DFT results

At the DFT-r2SCAN level, Ni2RhCu [I4/mmm] shows an average QTAIM atomic volume of Ni of 10.7 Å³, an average QTAIM atomic volume of Rh of 14.7 Å³ and an average QTAIM atomic volume of Cu of 10.5 Å³.
At the r2SCAN+rVV10 level, chromium antimony triselenide (CrSbSe3) [Pnma] shows an average QTAIM atomic volume of Cr of 10.8 Å³, an average QTAIM atomic volume of Sb of 23.8 Å³ and an average QTAIM atomic volume of Se of 27.6 Å³.
At the DFT-r2SCAN level, U3NiRu2Al3 [P-62m] shows an average QTAIM atomic volume of U of 20.5 Å³, an average QTAIM atomic volume of Ni of 23.4 Å³, an average QTAIM atomic volume of Ru of 23.0 Å³ and an average QTAIM atomic volume of Al of 10.8 Å³.
According to DFT-r2SCAN, trivanadium tetrasulfide (V3S4) [P6_3/m] has an average QTAIM atomic volume of V of 9.6 Å³ and an average QTAIM atomic volume of S of 23.2 Å³.
According to DFT-r2SCAN, Mo2C [Pbcn] has an average QTAIM atomic volume of Mo of 14.0 Å³ and an average QTAIM atomic volume of C of 9.2 Å³.
At the r2SCAN+rVV10 level, LiTlBiCl5 [C2/c] shows an average QTAIM atomic volume of Li of 3.7 Å³, an average QTAIM atomic volume of Tl of 32.9 Å³, an average QTAIM atomic volume of Bi of 20.2 Å³ and an average QTAIM atomic volume of Cl of 34.6 Å³.
At the r2SCAN+U level, La2CuTi3O10 [I-4m2] shows an average QTAIM atomic volume of La of 17.2 Å³, an average QTAIM atomic volume of Cu of 10.6 Å³, an average QTAIM atomic volume of Ti of 6.8 Å³ and an average QTAIM atomic volume of O of 12.7 Å³.
At the r2SCAN+U level, Pb2NiNpO8 [Cmmm] shows an average QTAIM atomic volume of Pb of 13.8 Å³, an average QTAIM atomic volume of Ni of 9.6 Å³, an average QTAIM atomic volume of Np of 14.1 Å³ and an average QTAIM atomic volume of O of 13.7 Å³.